Calculated properties

Q: What does HSE06+D3(BJ) give for a two-Hf-backed O dangling-bond trap near the amorphous HfO2/single-layer MoS2 interface (1.2 Å into the amorphous HfO2 from interface 2) (remark: one site in one model; shallow levels aren't counted; the defect moves or rebonds away from this site)?
A: The stable charge with the Fermi level at the VBM of monolayer MoS2 is 1 e and the stable charge with the Fermi level at the CBM of monolayer MoS2 is -1 e.